Crystal	Symmetry	Method	Remark	Result
Sr₂Ca₂Ni₃C₅	C2/m	DFT-r2SCAN	metallic, and in good metals electrons carry most of the heat	bulk over shear modulus 2.58; longitudinal sound speed 5.46 km/s; transverse sound speed 2.76 km/s; mean sound speed 3.09 km/s; Debye temperature 360 K; minimum lattice thermal conductivity 0.94 W/(m K)
ordered Sr₀.₇₅Ca₀.₂₅O	Pm-3m	DFT-r2SCAN	-	gap slope with pressure -6.4 meV/GPa; computed gap slope with log volume 0.63 eV; computed least direct gap slope with log volume 0.63 eV; hydrostatic bulk modulus 98.1 GPa
LiPu₂Cl₆	P2₁/c	r2SCAN+rVV10	-	energy of formation -2.41 eV per atom
Au₂O(SeO₃)₂	Pba2	r2SCAN+rVV10	-	gap slope with pressure 15.9 meV/GPa; computed gap slope with log volume -0.58 eV; computed least direct gap slope with log volume -0.54 eV; hydrostatic bulk modulus 36.7 GPa
Ti₂IrCu	Fm-3m	DFT-r2SCAN	-	permittivity at 633 nm (ε1) 1.9; permittivity at 633 nm (ε2) 9.7
Sc₃Hf₄Zr₂	P-1	DFT-r2SCAN	-	plasma frequency 1.98 eV; rms Fermi velocity 2.09 ×10⁵ m/s; resistivity times mean free path 28.7 ×10⁻¹⁶ Ω m²; lowest plasma frequency 1.64 eV; highest plasma frequency 2.23 eV; resistivity times mean free path along best axis 23.3 ×10⁻¹⁶ Ω m²
Fe₃Cr₂V(PO₄)₆	P1	r2SCAN+U	-	nearest neighbours (P–O) 1.50 Å; nearest neighbours (Fe–O) 1.90 Å; nearest neighbours (V–O) 1.92 Å; nearest neighbours (Cr–O) 2.03 Å
La₃MgPt₈	R3m	DFT-r2SCAN	-	reflectance (450 nm) 52 %; reflectance (550 nm) 55 %; reflectance (633 nm) 52 %; reflectance (650 nm) 52 %